Calculations on Ga2RhZn (Cmcm) with DFT-r2SCAN yield a shear modulus of 41.9 GPa, a modulus of elasticity in tension of 112 GPa, a Poisson's ratio of 0.34, a crystallographic density D_x of 8.53 g/cc, a modulus of hydrostatic compression of 107 GPa and an A^U of 1.1.

Calculations on F6InScZn (P312) with DFT-r2SCAN yield a shear modulus of 11.6 GPa, a modulus of elasticity in tension of 31.4 GPa, a Poisson's ratio of 0.36, a crystallographic density D_x of 3.72 g/cc, a modulus of hydrostatic compression of 31.2 GPa and an A^U of 1.3.

Calculations on Ba5InSi2 (I4/mcm) with DFT-r2SCAN yield a shear modulus of 13.7 GPa, a modulus of elasticity in tension of 34.4 GPa, a Poisson's ratio of 0.25, a crystallographic density D_x of 4.37 g/cc, a modulus of hydrostatic compression of 23.3 GPa and an A^U of 0.12.

Calculations on NbPt4Rh (Cmmm) with DFT-r2SCAN yield a shear modulus of 100 GPa, a modulus of elasticity in tension of 267 GPa, a Poisson's ratio of 0.33, a crystallographic density D_x of 17.7 g/cc, a modulus of hydrostatic compression of 262 GPa and an A^U of 0.22.

Calculations on CIn2La6O (Fm-3m) with DFT-r2SCAN yield a shear modulus of 41.6 GPa, a modulus of elasticity in tension of 103 GPa, a Poisson's ratio of 0.24, a crystallographic density D_x of 6.56 g/cc, a modulus of hydrostatic compression of 64.8 GPa and an A^U of 0.03.

With DFT-r2SCAN, we obtain for In2PPd6 (P-62m) a shear modulus of 42.8 GPa, a modulus of elasticity in tension of 117 GPa, a Poisson's ratio of 0.37, a crystallographic density D_x of 10.4 g/cc, a modulus of hydrostatic compression of 149 GPa and an A^U of 0.88.

With DFT-r2SCAN, we obtain for cubic Laves phase EuIr2 a shear modulus of 68.1 GPa, a modulus of elasticity in tension of 182 GPa, a Poisson's ratio of 0.33, a crystallographic density D_x of 16.1 g/cc, a modulus of hydrostatic compression of 183 GPa and an A^U of 0.10.

Calculations on Al6Cu3Sr2 (P-62m) with DFT-r2SCAN yield a shear modulus of 37.9 GPa, a modulus of elasticity in tension of 95.5 GPa, a Poisson's ratio of 0.26, a crystallographic density D_x of 4.01 g/cc, a modulus of hydrostatic compression of 65.7 GPa and an A^U of 0.11.